First-principles data

Task: estimate the r2SCAN+rVV10 result for NaBNH5 (space group Pbca).
Answer: elastic tensor component C11 32.7 GPa, elastic tensor component C12 7.4 GPa, elastic tensor component C13 10.9 GPa, elastic tensor component C22 27.9 GPa, elastic tensor component C23 9.7 GPa and elastic tensor component C33 27.3 GPa

Task: estimate the r2SCAN+rVV10 result for KTlPuBr6 (space group P-31c).
Answer: Pu local moment 4.03 μ_B and Br local moment -0.04 μ_B

Q: What does r2SCAN give for SrMg4Zn (space group Pmma)?
A: The reflectivity at 450 nm is 77 %, the reflectivity at 550 nm is 76 %, the reflectivity at 633 nm is 75 % and the reflectivity at 650 nm is 74 %.

Task: estimate the r2SCAN+rVV10 result for the barium lanthanum gallium selenide Ba2LaGaSe5 (space group Cmc21).
Answer: normalized first moment of the occupied Ga 4s projected density of states about the VBM -6.70 eV, number of electrons in occupied 4p states per Ga atom 1.8, number of electrons in occupied 4p states per Se atom 4.9 and normalized first moment of the occupied Se 4p projected density of states about the VBM -1.45 eV

Q: What does r2SCAN+rVV10 give for the lanthanum yttrium telluride LaY2Te3 (space group P-3m1)?
A: The lightness in the CIE L*a*b* color space is 56, the CIELAB a* (+ red, − green) is 17, the CIELAB b* is 28 and the chroma in the CIE L*a*b* colour space is 33.

Task: estimate the r2SCAN+rVV10 result for the cesium praseodymium thulium selenide Cs3PrTm2Se6 (space group C2/m).
Answer: me* (2° from c*) 0.57 mₑ and me* perpendicular to that axis 0.44 mₑ

Task: estimate the r2SCAN result for La2AgAu4Si3 (space group P-4m2).
Answer: number of electrons in occupied 5d states per Au atom 9.5, occupied Au 5d band centre relative to EF -5.47 eV, number of electrons in occupied 3p states per Si atom 3.1 and occupied Si 3p band centre relative to EF -3.46 eV

Task: estimate the r2SCAN result for OPr2Se2 (space group P21/c).
Answer: minimum praseodymium–oxygen bond distance d_min 2.40 Å and minimum praseodymium–selenium bond distance d_min 2.96 Å